CdTeMoO₆, two-dimensional structure / DFT-PBEsol / ionization potential: 8.02 eV
Bi₂SbAsSe₃Te₃, two-dimensional structure, isotropic in-plane strain of -2% / DFT-PBEsol (remark: doubtful) / ionization potential: 5.33 eV
gallium triiodide (GaI₃), two-dimensional structure / DFT-r2SCAN / ionization potential: 6.43 eV
Bi₂Al₂As₃Br₃, two-dimensional structure / r2SCAN+rVV10 (remark: doubtful) / ionization potential: 5.44 eV
scandium(III) selenide (Sc₂Se₃), two-dimensional structure / DFT-PBEsol / ionization potential: 5.78 eV
molybdenum disulfide (MoS₂), two-dimensional structure, in-plane uniaxial ε = +1.5%, ⊥ shortest lattice translation, other dimensions kept constant / DFT-PBE / ionization potential: 5.87 eV
tin magnesium zinc oxide Sn₆MgZnO₈, two-dimensional structure, isotropic in-plane strain of +4% / DFT-PBEsol (remark: doubtful) / ionization potential: 4.75 eV
niobium rhenium sulfide NbReS₄, two-dimensional structure / HSE06@PBE / ionization potential: 5.95 eV